First-principles data

We ran PBEsol on monoclinic CsVBr6 [C2/m] and found that its Br-site bond distance averaged over the first neighbor shell is 2.424 Å. We ran r²SCAN on Rb3LaBr6 [C2/m] and found that its Br-site bond distance averaged over the first neighbor shell is 2.944 Å. We ran PBEsol on monoclinic RbPBr6 [C2/m] and found that its Br-site bond distance averaged over the first neighbor shell is 2.364 Å.